Calculations on an Y-on-Sn substitution in rutile tin(IV) oxide (charge 0, spin 1/2, about Cs symmetry, nucleus: Sn with 6 O at 2.03 to 2.08 Å, 4.96 Å from the atom with the most spin, mean of 2 alike) with HSE (remark: the isotropic part lacks core polarization) yield an isotropic ¹¹⁹Sn hyperfine coupling constant A_iso of 12.4 MHz and a ¹¹⁹Sn dipolar hyperfine coupling T (A∥ = a_iso + 2T) of -0.70 MHz.